compound & symmetry & system & measured & theory & remark & result \\
\hline
Ti2Ni3Si & P63/mmc & - & - & DFT (r2SCAN) & - & elastic shear modulus 107 GPa; Young's modulus of elasticity 272 GPa \\
hexagonal BPd₃ & P6₃22 & - & BPd3 (Pnma): density = 10.925 g/cm³ (X-ray) & DFT (r2SCAN) & - & crystal density 10.33 g/cm3; cohesive energy E_c 4.87 eV/atom; Fermi-level density of states 0.343 per eV per atom \\
Mn2Zn3Sb4 & P-3m1 & - & - & r2SCAN+rVV10 & - & maximum atomic magnetic moment μ_max 4.14 μB; spontaneous magnetization 0.49 T; magnitude of the spin polarisation of the Fermi-level density of states 67 %; energy change from FM to the most stable non-FM ordering 32 meV per magnetic atom \\
Sn2SiO6 & Pnma & - & - & r2SCAN+rVV10 & - & formation energy per atom -2.09 eV/atom \\
monoclinic GeO₆Zr₂ & P2₁/c & - & - & DFT (r2SCAN) & - & formation energy per atom -3.07 eV/atom \\
rhombohedral C₅Ti₈ & R3̄m & - & - & DFT (r2SCAN) & - & volume per atom 12.4 A^3/atom \\
Sc2Ta2N & C2/m & - & - & DFT (r2SCAN) & the magnetic order is undecided & net magnetization 0.00 μ_B/atom \\
tetragonal PtRh₂V & P4/mmm & double counting: fixed, bands: r2scan, kelvin: 600 & - & r2SCAN+DMFT at 600 K with a fixed double counting & - & magnetic-ion character at the poorer band edge in DMFT, set to 0 if gapless or if a wide band determines the gap 0.00 % \\
trigonal NaNb₃O₁₈SrTe₃ & P3̄m1 & - & - & DFT (PBEsol) & - & volume per atom 13.5 A^3/atom \\
In2HfGeTe6 & P-3 & - & - & r2SCAN+rVV10 & - & computed smallest valence-to-conduction band separation at the same k-point 0.73 eV \\
EuGe2-type Ge₂Sr & - & - & - & G₀W₀@HSE06 with spin-orbit coupling & - & E_inv (G0W0, negative for inverted bands) -1.57 eV; class margin from G₀W₀ quasiparticle energies 1.15 eV; lasting inversion energy from one-shot GW -1.15 eV \\
rhombohedral Sb & R3̄m & - & - & r2SCAN with spin-orbit coupling & - & Δk of the Weyl points nearest E_F (r²SCAN) 0.00 Å⁻¹ \\
NiHf2GeTe5 & Cmcm & - & - & r2SCAN+rVV10 & - & crystal density 7.66 g/cm3; formation energy ΔE_cp relative to the most competing phases 155 meV per atom; cohesive energy E_c 4.45 eV/atom \\
triclinic C₂Cu₄MnS₂ & P1̄ & - & - & r2SCAN+rVV10 & - & formation energy per atom -0.25 eV/atom \\
monoclinic GaN₂Ti & P2/m & - & - & DFT (r2SCAN) & - & volume per atom 13.3 A^3/atom \\
orthorhombic F₃Fe & Pmmn & - & - & r2SCAN+U & - & net magnetization 0.00 μ_B/atom \\
NaBaMnTaO6 & F-43m & - & - & hybrid DFT (HSE06) & - & formation energy per atom -2.44 eV/atom \\
AlSi2C2N & Cmc21 & - & - & DFT (r2SCAN) & - & net magnetization 0.00 μ_B/atom \\
orthorhombic C₄Cr₈GaGe₃ & Pmm2 & - & - & PBEsol+DMFT at 600 K with a fixed double counting, paramagnetic & - & computed paramagnetic-phase band gap from dynamical mean-field theory 0.0 eV; DFT+DMFT mass enhancement factor 1.70; γ per formula unit (DMFT) 62.6 mJ/(mol K²); largest instantaneous local magnetic moment along one axis from DMFT 2.10 μB; maximum single-axis long-lived local moment of the paramagnetic phase from DMFT 0.70 μB \\
tetragonal BiSc₂ & P4/nmm & - & - & r2SCAN+rVV10 & - & volume per atom 24.2 A^3/atom \\
tetragonal B₁₀BeMn₈O₂₄SiTe₂ & P4̄ & - & - & r2SCAN+U & - & elastic shear modulus 69 GPa; Young's modulus of elasticity 181 GPa \\
tetragonal Co₂Cu₃Se₄ & P4̄2m & - & - & DFT (r2SCAN) & - & crystal density 6.07 g/cm3; formation energy ΔE_cp relative to the most competing phases 84 meV per atom; cohesive energy E_c 3.67 eV/atom; Fermi-level density of states 0.28 per eV per atom \\
hexagonal CN₃Ta & P6̄m2 & - & - & r2SCAN+rVV10 & - & crystal density 5.84 g/cm3; cohesive energy E_c 6.56 eV/atom; Fermi-level density of states 0.174 per eV per atom \\
orthorhombic O₄Ru₂Sr & Cmmm & - & - & DFT (r2SCAN) & - & formation energy per atom -1.64 eV/atom \\
triclinic Bi₂NiS₅ & P1̄ & - & - & r2SCAN+rVV10 & - & volume per atom 23.3 A^3/atom \\
orthorhombic Au₂O₅Ru & Pmma & - & - & DFT (r2SCAN) & - & maximum atomic magnetic moment μ_max 0.48 μB; spontaneous magnetization 0.00 T; magnitude of the spin polarisation of the Fermi-level density of states 0.00 %; energy change from FM to the most stable non-FM ordering -16 meV per magnetic atom \\
monoclinic CuNi₂Si₂ & C2/m & - & - & DFT (r2SCAN) & - & formation energy per atom -0.37 eV/atom \\
Co8Ge & I4/mmm & double counting: fixed, bands: pbesol, kelvin: 600 & - & PBEsol+DMFT at 600 K with a fixed double counting & - & magnetic-ion character at the poorer band edge in DMFT, set to 0 if gapless or if a wide band determines the gap 0.00 % \\
monoclinic GdLa₄O₇ & Cm & - & - & hybrid DFT (HSE06) & - & computed band gap 1.22 eV \\
orthorhombic Hf₂Si(0 0 1) slab & Pnma & - & - & DFT (r2SCAN) & - & electron work function 4.15 eV \\
Ta3BC2 & Pmmn & - & - & DFT (r2SCAN) & - & crystal density 14.29 g/cm3; formation energy ΔE_cp relative to the most competing phases 8 meV per atom; cohesive energy E_c 8.29 eV/atom; Fermi-level density of states 0.24 per eV per atom \\
trigonal Co₃H₅Ni₆Pd₂ & P3̄m1 & - & - & DFT (r2SCAN) & the magnetic order is undecided & net magnetization 0.47 μ_B/atom \\